Computed values

## Zn3SSe2 in I-4m2, +0.8% isotropic strain within the (001) plane
DFT-PBEsol results
E(ε) − E(0): 0.442 meV atom⁻¹
⟨σ∥⟩ (tension positive): 0.652 GPa

## K2BiO3F in I4mm
SevenNet-0 (machine-learned potential) results
remark: without LO-TO splitting
highest phonon wavenumber at q = 0 (without LO–TO splitting): 538 cm-1

## BaMgSe2 in Cmcm
DFT (r2SCAN) results
electron band mass: 0.46 m_e

## In2Ga6Se7S in P3m1
r²SCAN+D3(BJ) results
lowest zone-center optical phonon frequency (negative if imaginary): 11.47 cm-1

## antiperovskite Sr3SnO, [001] axis strained uniaxially by +1.6%
DFT-PBEsol results
lowest zone-center optical phonon frequency (negative if imaginary): 82.08 cm-1

## L12 Ni3Fe in Pm-3m
DFT-PBEsol results
magnetic moment per atom: 1.18 μB/atom
experimental value: saturation moment per atom = 1.22 μB (single crystal, 300 K, atomically ordered, volume magnetization)

## indium(II) sulfide in Fmm2
r²SCAN+rVV10 results
ΔHf: -0.75 eV per atom
experimental value: InS (Pnnm): formation enthalpy = -32 kcal/mol (298 K)

## Rb2SeCl4IBr in I4mm, -1.2% isotropic strain within the (110) plane
DFT (r2SCAN) results
volume: 31.5 Å³/atom

## InGaAlBAsN3 in P1
DFT (r2SCAN) results
remark: doubtful
mean electronic dielectric constant ε∞: 8.541
long-wavelength index of refraction (isotropic average): 2.922

## B2 nickel monoaluminide in Pm-3m, [110] axis strained uniaxially by +2%
DFT (LDA) results
DOS within ~0.2 eV of EF: 0.400 states/eV per atom
average band velocity magnitude at EF: 7.214 10⁵ m/s
E(ε) − E(0): 3.881 meV atom⁻¹
tension-positive uniaxial stress: 5.231 GPa

## TiGaSi in Cmcm
CHGNet 0.3.0 (machine-learned potential) results
lowest zone-center optical phonon frequency (negative if imaginary): 77.22 cm-1

## Sn2Ge3Se2Te3 in R3m
r²SCAN+rVV10 results
volume: 27.2 Å³/atom

## RbK2I3 in P-3m1
mBEEF results
ΔHf: -1.80 eV per atom

## TaRuSb in F-43m
DD-RSH-CAM results
calculated lowest direct band-gap energy E_dir: 2.317 eV

## In2AlNAs2 in I-4m2, +1% isotropic strain within the (001) plane
hybrid DFT (HSE06) results
calculated lowest direct band-gap energy E_dir: 0.189 eV

## InBiO4 in Cmmm
hybrid DFT (HSE06) results
ΔHf: -1.09 eV per atom